RhMoTi2 in Pm-3m
functional: GGA-PBEsol
density of states within about 0.4 eV of the Fermi level: 0.743 states/eV per atom
energy relative to the Fm-3m order: 0.876 meV/atom

Zr6IrBiSb in P-62m
functional: OFR2
density of states within about 0.4 eV of the Fermi level: 0.808 states/eV per atom

Pt2GeSn in Fdd2
functional: DFT-LDA
density of states within about 0.4 eV of the Fermi level: 0.418 states/eV per atom

IrFeCaGe2 in F222, ordered F222 structure
functional: GGA-PBEsol
remark: doubtful: it relaxed to a cell whose proportions differ from the given one's by over 8%
density of states within about 0.4 eV of the Fermi level: 0.646 states/eV per atom
spin polarisation near the Fermi level: -18.75 %
largest spin moment on one atom: 0.555 μB
energy relative to the I-4m2 order: -11.11 meV/atom

PdTiGe in Pnma, at a pressure of 20 GPa
functional: r²SCAN
density of states within about 0.4 eV of the Fermi level: 0.343 states/eV per atom

Y5Ge3 in P63/mcm, at a pressure of 3 GPa
functional: r²SCAN
density of states within about 0.4 eV of the Fermi level: 0.512 states/eV per atom

AlPt3Fe2 in Cmmm, FM state
functional: MS0
density of states within about 0.4 eV of the Fermi level: 0.445 states/eV per atom
spin polarisation near the Fermi level: -40.30 %
largest spin moment on one atom: 3.201 μB

La8Cu2Ag in C2/m, -2.4% biaxial strain in the (010) plane
functional: TPSS
density of states within about 0.4 eV of the Fermi level: 1.103 states/eV per atom

GePb8C3 in P3m1, -0.5% biaxial strain in the (0001) plane
functional: r2SCAN+rVV10
density of states within about 0.4 eV of the Fermi level: 0.413 states/eV per atom
energy relative to the unstrained cell: 0.621 meV/atom
mean in-plane stress, positive in tension: -0.510 GPa

InNi6O8 in Fm-3m
functional: DFT-LDA
density of states within about 0.4 eV of the Fermi level: 1.165 states/eV per atom
largest spin moment on one atom: 0.000 μB

WV3O8 in Immm
functional: GGA-PBEsol
density of states within about 0.4 eV of the Fermi level: 0.495 states/eV per atom
spin polarisation near the Fermi level: 56.99 %
largest spin moment on one atom: 1.410 μB

TiNb4C3 in P63/mmc, at a pressure of 8 GPa
functional: r²SCAN
density of states within about 0.4 eV of the Fermi level: 0.613 states/eV per atom

Al6Eu2CaGe6 in P-31m, -1.5% (0001) biaxial strain
functional: GGA-PBEsol
density of states within about 0.4 eV of the Fermi level: 1.025 states/eV per atom
spin polarisation near the Fermi level: 87.76 %
largest spin moment on one atom: 6.517 μB
energy relative to the unstrained cell: 4.635 meV/atom
mean in-plane stress, positive in tension: -2.338 GPa

HfNbS4 in P-3m1, +0.8% uniaxial strain along [1-100]
functional: DFT-LDA
density of states within about 0.4 eV of the Fermi level: 0.371 states/eV per atom

Ti6VAl5 in P2/m
functional: r2SCAN+rVV10
density of states within about 0.4 eV of the Fermi level: 0.866 states/eV per atom

Zn3Ta5 in I4/mcm
functional: SG4
remark: doubtful: the average over energy may be far from the value at the Fermi level itself, and can even change the other way
density of states within about 0.4 eV of the Fermi level: 0.766 states/eV per atom